{"compound": "bixbyite In2O3", "system": "In-site vacancy, charge +1, spin 1, on the In site with 6 O at a mean 2.19 Å, about C1 symmetry, nucleus: In with 6 O at 2.07 to 2.29 Å, 2.29 Å from the atom with the most spin", "method": "r²SCAN on HSE06 geometries", "remark": "a lower, rearranged state exists; the state is in doubt", "local spin population from Voronoi analysis [electrons]": -0.005}
{"compound": "sandwich of non-crystalline Al2O3 between TaN(001) slabs (oxygen content raised by 4.8 atoms per nm²)", "system": "Al atom (bonded to 4 O at 1.74 to 1.82 Å; 3.0 Å into the amorphous Al2O3 from the electrode's outer plane) in a stack", "method": "LAK ΔSCF on r²SCAN geometries", "remark": "atoms' shifts narrowly missed their lab check; one small model of the interface; the stack has a lower, rebuilt form; the shift's zero is unsure by a few tenths of an eV; the frozen core made Al's shifts 12% off in test molecules", "Al 2p binding energy shift relative to the average in amorphous Al2O3 at 3 to 5.5 Å from the metal [eV]": 0.15}